harmonic transition-state theory on optB88-vdW//rev-vdW-DF2 predicts that the surface reaction Ta(NH2)Cl5(a) → Ta(NH)Cl5(a) + H(a) on the N termination of ε-TaN(10-11) (remark: the same calculation in rev-vdW-DF2 missed its lab check on barriers) has a log10 k_fwd (s⁻¹) at 200 °C of 8.7, a log10 k_fwd (s⁻¹) at 300 °C of 9.4, a log10 k_fwd (s⁻¹) at 400 °C of 10.0 and a common logarithm of the rate constant of the back reaction in s⁻¹ per site, at 300 °C and unit coverages of -7.1.
harmonic transition-state theory on r²SCAN+rVV10//rev-vdW-DF2 predicts that the reaction SiH2F2* → SiH2F* + F* on Ni/Si-terminated NiSi(111) (remark: the same calculation in rev-vdW-DF2 missed its lab check on barriers) has a log10 k_fwd (s⁻¹) at 200 °C of 6.1, a log10 k_fwd (s⁻¹) at 300 °C of 7.0, a log10 k_fwd (s⁻¹) at 400 °C of 7.7, a common logarithm of the rate constant of the back reaction in s⁻¹ per site, at 300 °C and unit coverages of -2.5 and a log₁₀ of the surface reaction probability per collision from the gas phase at 300 °C of -5.7.
harmonic transition-state theory on r²SCAN+rVV10//rev-vdW-DF2 gives CH3OH* + F* → CH3O* + HF* on Ru(0001) (remark: the same calculation in rev-vdW-DF2 missed its lab check on barriers; a lower minimum lies just before the saddle) a log10(kf/s⁻¹) at 200 °C, per site at unit coverages of 10.8, a log10(kf/s⁻¹) at 300 °C, per site at unit coverages of 11.2 and a log10(kf/s⁻¹) at 400 °C, per site at unit coverages of 11.5.
harmonic transition-state theory on r²SCAN+rVV10//rev-vdW-DF2 gives the reaction AlH(CH3CH(CH3)O)* → AlH* + CH3CH(CH3)O* on Al-terminated γ-TiAl(110) (remark: the same calculation in rev-vdW-DF2 missed its lab check on barriers; the slab's lower magnetic state isn't used) a log10 k_fwd (s⁻¹) at 200 °C of 5.8, a log10 k_fwd (s⁻¹) at 300 °C of 6.9, a log10 k_fwd (s⁻¹) at 400 °C of 7.7 and a common logarithm of the rate constant of the back reaction in s⁻¹ per site, at 300 °C and unit coverages of 8.6.
harmonic transition-state theory on optB88-vdW//rev-vdW-DF2 gives MoO2Cl2* → MoO2Cl* + Cl* on Mo(110) already carrying 6.2 × 10¹⁴ O adatoms/cm² (surface cell area 1.12 nm²) (remark: the same calculation in rev-vdW-DF2 missed its lab check on clean surfaces' barriers; the layer rearranges into a higher form than its reference, and a lower one may exist; an adsorbed state may be short-lived; it may split as it lands; no saddle, and the path may rise further; may be too fast, as any rise to the separated fragments isn't counted) a log10 k_fwd (s⁻¹) at 200 °C of 11.9, a log10 k_fwd (s⁻¹) at 300 °C of 12.0 and a log10 k_fwd (s⁻¹) at 400 °C of 12.1.
harmonic transition-state theory on optB88-vdW//rev-vdW-DF2 predicts that surface decomposition of SiBr3Cl* to SiBr2Cl* + Br* on the Si termination of tetragonal-phase MoSi2(112) (remark: the same calculation in rev-vdW-DF2 missed its lab check on barriers) has a log10 k_fwd (s⁻¹) at 200 °C of 8.4, a log10 k_fwd (s⁻¹) at 300 °C of 9.1, a log10 k_fwd (s⁻¹) at 400 °C of 9.6, a common logarithm of the rate constant of the back reaction in s⁻¹ per site, at 300 °C and unit coverages of -5.1 and a log₁₀ of the surface reaction probability per collision from the gas phase at 300 °C of -2.7.
harmonic transition-state theory on rev-vdW-DF2 gives AlF2* dissociation to AlF* + F* on the RhAl(110) surface exposing both Al and Rh (remark: this method missed its lab check on barriers) a log10 k_fwd (s⁻¹) at 200 °C of 4.3, a log10 k_fwd (s⁻¹) at 300 °C of 5.8, a log10 k_fwd (s⁻¹) at 400 °C of 6.9 and a common logarithm of the rate constant of the back reaction in s⁻¹ per site, at 300 °C and unit coverages of 10.8.
harmonic transition-state theory on r²SCAN+rVV10//rev-vdW-DF2 gives bond cleavage in CH3CC* yielding CH2CC* and H* on the Mo/N-terminated (001) facet of β-phase Mo2N (remark: the same calculation in rev-vdW-DF2 missed its lab check on barriers) a log10 k_fwd (s⁻¹) at 200 °C of 9.7, a log10 k_fwd (s⁻¹) at 300 °C of 10.1 and a log10 k_fwd (s⁻¹) at 400 °C of 10.4.
harmonic transition-state theory on RPBE//rev-vdW-DF2 gives dissociation of adsorbed CH3Cl into CH3* and Cl* on Si-terminated C54 TiSi2(111) (remark: the reactant is unbound in this method, so this means little) a log10 k_fwd (s⁻¹) at 200 °C of 3.8, a log10 k_fwd (s⁻¹) at 300 °C of 5.4 and a log10 k_fwd (s⁻¹) at 400 °C of 6.5.
harmonic transition-state theory on optB88-vdW//rev-vdW-DF2 predicts that the reaction cyclo[CCH(O)CH2CH2CCHCHCH]* → cyclo[C(O)CCHCHCHCCH2CH2]* + H* on Rh(211) (remark: the same calculation in rev-vdW-DF2 missed its lab check on barriers) has a log10 k_fwd (s⁻¹) at 200 °C of 8.3, a log10 k_fwd (s⁻¹) at 300 °C of 9.3, a log10 k_fwd (s⁻¹) at 400 °C of 10.0 and a common logarithm of the rate constant of the back reaction in s⁻¹ per site, at 300 °C and unit coverages of 5.7.
harmonic transition-state theory on r²SCAN+rVV10//rev-vdW-DF2 gives the reaction N2* → 2 N* on Co/Si-terminated CoSi2(110) (remark: the same calculation in rev-vdW-DF2 missed its lab check on barriers; a much lower path may exist) a log10 k_fwd (s⁻¹) at 200 °C of -7.9, a log10 k_fwd (s⁻¹) at 300 °C of -4.5, a log10 k_fwd (s⁻¹) at 400 °C of -2.1, a common logarithm of the rate constant of the back reaction in s⁻¹ per site, at 300 °C and unit coverages of -6.6 and a log₁₀ of the surface reaction probability per collision from the gas phase at 300 °C of -14.2.
harmonic transition-state theory on optB88-vdW//rev-vdW-DF2 predicts that the reaction CH3C(CH)(CH3)NH2* → CH3C(C)(CH3)NH2* + H* on Ir(111) (remark: the same calculation in rev-vdW-DF2 missed its lab check on barriers) has a log10 k_fwd (s⁻¹) at 200 °C of 8.7, a log10 k_fwd (s⁻¹) at 300 °C of 9.5, a log10 k_fwd (s⁻¹) at 400 °C of 10.1 and a common logarithm of the rate constant of the back reaction in s⁻¹ per site, at 300 °C and unit coverages of 7.5.
harmonic transition-state theory on optB88-vdW//rev-vdW-DF2 gives the surface reaction Si2H6* + F* → SiH3SiH2* + HF* on the Si-terminated (112) surface of tetragonal WSi2 (remark: the same calculation in rev-vdW-DF2 missed its lab check on barriers) a log10(kf/s⁻¹) at 200 °C, per site at unit coverages of -8.6, a log10(kf/s⁻¹) at 300 °C, per site at unit coverages of -5.0, a log10(kf/s⁻¹) at 400 °C, per site at unit coverages of -2.5 and a common logarithm of the rate constant of the back reaction in s⁻¹ per site, at 300 °C and unit coverages of 2.7.
harmonic transition-state theory on rev-vdW-DF2 gives the reaction SiCl3* → SiCl2* + Cl* on Si-terminated MnP-type RhSi(011) (axes b < a < c) (remark: this method missed its lab check on barriers; no saddle, as the path falls straight to the products) a log10 k_fwd (s⁻¹) at 200 °C of 13.0, a log10 k_fwd (s⁻¹) at 300 °C of 13.1, a log10 k_fwd (s⁻¹) at 400 °C of 13.1 and a common logarithm of the rate constant of the back reaction in s⁻¹ per site, at 300 °C and unit coverages of 7.0.
harmonic transition-state theory on rev-vdW-DF2 predicts that the reaction SiCl2N(CH3)2* → N(CH3)2* + SiCl2* on Ni-terminated δ-Ni2Si(100) (axes b < a < c) (remark: this method missed its lab check on barriers) has a log10 k_fwd (s⁻¹) at 200 °C of 2.2, a log10 k_fwd (s⁻¹) at 300 °C of 4.2, a log10 k_fwd (s⁻¹) at 400 °C of 5.6 and a common logarithm of the rate constant of the back reaction in s⁻¹ per site, at 300 °C and unit coverages of 6.7.
harmonic transition-state theory on RPBE//rev-vdW-DF2 gives cyclo[CCHCH2CHCHCHCHCH]_ads → cyclo[CCCH2CHCHCHCHCH]_ads + H_ads at the copper (111) surface a log10 k_fwd (s⁻¹) at 200 °C of 3.1, a log10 k_fwd (s⁻¹) at 300 °C of 5.0, a log10 k_fwd (s⁻¹) at 400 °C of 6.3 and a common logarithm of the rate constant of the back reaction in s⁻¹ per site, at 300 °C and unit coverages of 6.1.